First-principles data

compound, symmetry, system, theory, remark, result
LaSbS2Br2, P21/c, "Zr on La's site, site 4e at 0.38 0.62 0.26, in the growth that favours it most", r2SCAN+rVV10 with HSE06 band edges, -, defect formation energy of the +1 charge state for EF at the valence band edge 0.01 eV; defect formation energy of the 0 charge state for EF at the valence band edge 2.14 eV; defect formation energy of the -1 charge state for EF at the valence band edge 4.67 eV
La₂SnBr₈, C2/m, -, r2SCAN+rVV10, -, E_form -1.9 eV/atom
CeErS₃(101̄), P2₁/m, "outermost layer S (out of CeS), subsurface S, Er, Ce (out of CeS) and ErS₂", r2SCAN meta-GGA, -, γ_surf 0.9 J m-2
Bi3Ga5O12, Ia-3d, "Sn on Bi's site, in the growth that favours it most", r2SCAN with HSE06 band edges, -, defect formation enthalpy with the Fermi energy at midgap 1.84 eV
CaNi₅Si₂(011), Immm, "outermost layer Ca, subsurface Ni", r2SCAN meta-GGA, -, E_vac − EF 2.6 eV
Sr₃IrO₆(101̄), P2₁/c, "outermost layer O, subsurface O and O", r2SCAN meta-GGA, -, γ_surf 1.2 J m-2
Ca₂Bi₂O₇, Imma, "neutral Bi vacancy, site 4d at 0.25 0.25 0.75, Bi-rich", r2SCAN meta-GGA, "Another defect let the crystal relax to a form that is 4 meV per atom lower, so the crystal is unstable at 0 K", formation energy E_f 7.8 eV
2H-CuInO2, P63/mmc, "C on O's site, in the growth that favours it most", r2SCAN with HSE06 band edges, -, defect formation enthalpy with the Fermi energy at midgap 6.53 eV
Ca₃Ga₂P₄, C2/c, "P-site C, site 8f at 0.15 0.09 0.94, in the growth that favours it most", r2SCAN with HSE06 band edges, -, defect formation energy of the +1 charge state for EF at the valence band edge 3.52 eV; defect formation energy of the 0 charge state for EF at the valence band edge 2.79 eV; defect formation energy of the -1 charge state for EF at the valence band edge 2.81 eV
SrLaGaS₄(011), P2₁/m, "outermost layer S, subsurface Sr", r2SCAN+rVV10, -, γ_surf 0.5 J m-2
ZrAuGa, P63/mmc, "neutral Zr vacancy, Zr-rich", r2SCAN meta-GGA, -, formation energy E_f 1.9 eV
NiBi₂(001), C2/m, "outermost layer Bi, subsurface Bi and Ni", r2SCAN meta-GGA, -, γ_surf 0.2 J m-2
CsTbZnSe₃, Cmcm, "Cs vacancy, in the growth that favours it most", r2SCAN+rVV10 with HSE06 band edges, further charges may be stable, defect formation enthalpy with the Fermi energy at midgap 0.29 eV
Nb₄Fe₂N, Fd3̄m, "neutral Fe vacancy, Fe-rich", r2SCAN meta-GGA, -, unrelaxed formation energy E_f 1.99 eV; change in total magnetization -1.9 Bohr magnetons
HgCd₂O₃(101̄1), R3̄m, "outermost layer a half layer of O, subsurface Cd, from the bulk band edges", HSE06 hybrid DFT, -, VBM depth below vacuum 6.3 eV
RbI3, Pnma, "Te on I's site, site 4c at 0.13 0.25 0.54, in equilibrium with the phases into which the crystal would decompose", r2SCAN+rVV10 with HSE06 band edges, further charges may be stable, defect formation enthalpy with the Fermi energy at midgap 1.18 eV